{"compound": "tetragonal Mo₅V₃", "space_group": "P4/mmm", "method": "DFT (r2SCAN)", "density ρ [g/cc]": 8.97, "E_hull (compound itself excluded from the hull) [meV atom⁻¹]": 3, "cohesion energy [eV per atom]": 5.38, "density of states at the Fermi energy [per eV per atom]": 0.54}
{"compound": "trigonal FeMoTa₄", "space_group": "P-3m1", "method": "DFT (r2SCAN)", "density ρ [g/cc]": 14.66, "E_hull (compound itself excluded from the hull) [meV atom⁻¹]": 174, "cohesion energy [eV per atom]": 6.96, "density of states at the Fermi energy [per eV per atom]": 0.93}
{"compound": "W4Co2C", "space_group": "Fd-3m", "method": "DFT (r2SCAN)", "density ρ [g/cc]": 16.13, "E_hull (compound itself excluded from the hull) [meV atom⁻¹]": 50, "cohesion energy [eV per atom]": 6.99, "density of states at the Fermi energy [per eV per atom]": 0.42}
{"compound": "orthorhombic Mn₂CaO₄", "space_group": "Fddd", "method": "r²SCAN+U", "density ρ [g/cc]": 4.30, "E_hull (compound itself excluded from the hull) [meV atom⁻¹]": 50, "expt.": "Mn2CaO4 (marokite, Pbcm): density 4.64 g/cm³ (single crystal)"}
{"compound": "Nd5CoTe2", "space_group": "Pbam", "method": "DFT (r2SCAN)", "density ρ [g/cc]": 7.37, "E_hull (compound itself excluded from the hull) [meV atom⁻¹]": 1, "density of states at the Fermi energy [per eV per atom]": 0.76}
{"compound": "rhombohedral Pd₆Fe", "space_group": "R-3m", "method": "DFT (r2SCAN)", "density ρ [g/cc]": 11.11, "E_hull (compound itself excluded from the hull) [meV atom⁻¹]": 92, "cohesion energy [eV per atom]": 4.20, "density of states at the Fermi energy [per eV per atom]": 0.71}
{"compound": "hexagonal NbTe₂", "space_group": "P6₃mc", "method": "r²SCAN+D4", "density ρ [g/cc]": 6.88, "density of states at the Fermi energy [per eV per atom]": 0.34, "expt.": "NbTe2 (C2/m): density 7.6 g/cm³"}
{"compound": "trigonal Ni₉Fe₂Sb", "space_group": "P-3m1", "method": "DFT (r2SCAN)", "density ρ [g/cc]": 9.19, "E_hull (compound itself excluded from the hull) [meV atom⁻¹]": 44, "cohesion energy [eV per atom]": 4.57, "density of states at the Fermi energy [per eV per atom]": 0.68}
{"compound": "cubic NaB₆", "space_group": "Pm-3m", "method": "DFT (r2SCAN)", "density ρ [g/cc]": 2.04, "E_hull (compound itself excluded from the hull) [meV atom⁻¹]": 36, "density of states at the Fermi energy [per eV per atom]": 0.15, "expt.": "NaB6 (phase not stated): density 2.12 g/cm³ (300 K, pycnometric)"}
{"compound": "orthorhombic In₂BaSb₄", "space_group": "Pmn2₁", "method": "DFT (r2SCAN)", "density ρ [g/cc]": 5.28, "E_hull (compound itself excluded from the hull) [meV atom⁻¹]": 226, "cohesion energy [eV per atom]": 2.73, "density of states at the Fermi energy [per eV per atom]": 0.11, "expt.": "In2BaSb4 (orthorhombic, Pnma): density 6.327 g/cm³ (calculated from lattice parameters)"}
{"compound": "orthorhombic Ga₄Ca₃O₉", "space_group": "Cmm2", "method": "DFT (r2SCAN)", "density ρ [g/cc]": 4.24, "E_hull (compound itself excluded from the hull) [meV atom⁻¹]": -5, "cohesion energy [eV per atom]": 5.27}
{"compound": "AgInS2", "space_group": "Pna21", "method": "DFT (r2SCAN)", "density ρ [g/cc]": 4.83, "E_hull (compound itself excluded from the hull) [meV atom⁻¹]": -31, "cohesion energy [eV per atom]": 3.37, "expt.": "AgInS2 (chalcopyrite, I-42d): density 4.97 g/cm³"}
{"compound": "orthorhombic SnRb₂O₂", "space_group": "P2₁2₁2₁", "method": "r²SCAN+rVV10", "density ρ [g/cc]": 4.53, "E_hull (compound itself excluded from the hull) [meV atom⁻¹]": -13, "cohesion energy [eV per atom]": 3.73}
{"compound": "tetragonal SnBeCu₂Se₄", "space_group": "I-4", "method": "r²SCAN+rVV10", "density ρ [g/cc]": 5.57, "E_hull (compound itself excluded from the hull) [meV atom⁻¹]": 19, "cohesion energy [eV per atom]": 3.78}
{"compound": "TiV2O7", "space_group": "Pa-3", "method": "DFT (r2SCAN)", "density ρ [g/cc]": 2.77, "E_hull (compound itself excluded from the hull) [meV atom⁻¹]": -18, "cohesion energy [eV per atom]": 6.14}
{"compound": "monoclinic SnOHCl", "space_group": "C2/m", "method": "r²SCAN+rVV10", "density ρ [g/cc]": 4.16, "E_hull (compound itself excluded from the hull) [meV atom⁻¹]": 23, "cohesion energy [eV per atom]": 3.71}
{"compound": "LaCoPO", "space_group": "P4/nmm", "method": "DFT (r2SCAN)", "density ρ [g/cc]": 6.22, "E_hull (compound itself excluded from the hull) [meV atom⁻¹]": -55, "cohesion energy [eV per atom]": 5.82, "density of states at the Fermi energy [per eV per atom]": 0.22}
{"compound": "Nb4Ru", "space_group": "R-3m", "method": "DFT (r2SCAN)", "density ρ [g/cc]": 9.25, "E_hull (compound itself excluded from the hull) [meV atom⁻¹]": 3, "cohesion energy [eV per atom]": 6.61, "density of states at the Fermi energy [per eV per atom]": 0.53}
{"compound": "tetragonal AlReGe", "space_group": "I4mm", "method": "DFT (r2SCAN)", "density ρ [g/cc]": 11.12, "E_hull (compound itself excluded from the hull) [meV atom⁻¹]": -23, "cohesion energy [eV per atom]": 5.27}
{"compound": "monoclinic Sc₆AsS₅", "space_group": "C2/m", "method": "DFT (r2SCAN)", "density ρ [g/cc]": 3.85, "E_hull (compound itself excluded from the hull) [meV atom⁻¹]": 12, "cohesion energy [eV per atom]": 5.51, "density of states at the Fermi energy [per eV per atom]": 0.50}
{"compound": "rhombohedral InSb₂Se₄", "space_group": "R-3m", "method": "r²SCAN+rVV10", "density ρ [g/cc]": 6.07, "E_hull (compound itself excluded from the hull) [meV atom⁻¹]": 90, "cohesion energy [eV per atom]": 3.05, "density of states at the Fermi energy [per eV per atom]": 0.76}
{"compound": "tetragonal Nb₃Ti₂", "space_group": "I4/mmm", "method": "DFT (r2SCAN)", "density ρ [g/cc]": 7.00, "E_hull (compound itself excluded from the hull) [meV atom⁻¹]": 75, "cohesion energy [eV per atom]": 5.66, "density of states at the Fermi energy [per eV per atom]": 1.47}
{"compound": "monoclinic Pt₈ScP₂", "space_group": "C2/m", "method": "DFT (r2SCAN)", "density ρ [g/cc]": 15.68, "E_hull (compound itself excluded from the hull) [meV atom⁻¹]": 96, "cohesion energy [eV per atom]": 5.72, "density of states at the Fermi energy [per eV per atom]": 0.35}
{"compound": "orthorhombic PtK₂Te₂", "space_group": "Cmc2₁", "method": "r²SCAN+rVV10", "density ρ [g/cc]": 5.38, "E_hull (compound itself excluded from the hull) [meV atom⁻¹]": 18, "cohesion energy [eV per atom]": 3.51}
{"compound": "orthorhombic TiZn₂ON₂", "space_group": "Cmc2₁", "method": "DFT (r2SCAN)", "density ρ [g/cc]": 5.09, "E_hull (compound itself excluded from the hull) [meV atom⁻¹]": 18, "cohesion energy [eV per atom]": 4.58}
{"compound": "hexagonal Pb₂Mg", "space_group": "P6₃/mmc", "method": "rev-vdW-DF2", "density ρ [g/cc]": 8.54, "E_hull (compound itself excluded from the hull) [meV atom⁻¹]": 41, "density of states at the Fermi energy [per eV per atom]": 0.50}
{"compound": "tetragonal ZnCuAgSiTe₄", "space_group": "I-4", "method": "DFT (r2SCAN)", "density ρ [g/cc]": 5.70, "E_hull (compound itself excluded from the hull) [meV atom⁻¹]": 26, "cohesion energy [eV per atom]": 2.96}
{"compound": "orthorhombic MoTa₃", "space_group": "Immm", "method": "DFT (r2SCAN)", "density ρ [g/cc]": 15.30, "E_hull (compound itself excluded from the hull) [meV atom⁻¹]": 7, "cohesion energy [eV per atom]": 7.44, "density of states at the Fermi energy [per eV per atom]": 0.88}
{"compound": "rhombohedral Zn₄SeS₃", "space_group": "R3m", "method": "DFT (r2SCAN)", "density ρ [g/cc]": 4.46, "E_hull (compound itself excluded from the hull) [meV atom⁻¹]": 10, "cohesion energy [eV per atom]": 3.10}
{"compound": "hexagonal Ni₃Co₃Fe", "space_group": "P6₃/m", "method": "DFT (r2SCAN)", "density ρ [g/cc]": 9.05, "E_hull (compound itself excluded from the hull) [meV atom⁻¹]": 30, "cohesion energy [eV per atom]": 4.74, "density of states at the Fermi energy [per eV per atom]": 0.58}
{"compound": "tetragonal SnMgCu₂Te₄", "space_group": "I-42m", "method": "r²SCAN+rVV10", "density ρ [g/cc]": 5.48, "E_hull (compound itself excluded from the hull) [meV atom⁻¹]": 28, "cohesion energy [eV per atom]": 3.28}
{"compound": "Ca3Tm2Ge3O12", "space_group": "Ia-3d", "method": "DFT (r2SCAN)", "density ρ [g/cc]": 5.59, "E_hull (compound itself excluded from the hull) [meV atom⁻¹]": -32}